Computed values

| Formula | Symmetry | System | Functional | Remark | Energy relative to the R3m order with 38% unlike pairs [meV/atom] |
|---|---|---|---|---|---|
| In3Ga5As8 | R3m | R3m order with 12% unlike pairs | PBEsol | - | -0.793 |
| Ga5Al3As8 | R3m | R3m order with 12% unlike pairs | MS0 | doubtful: it includes the strain energy of another functional's geometry | -0.624 |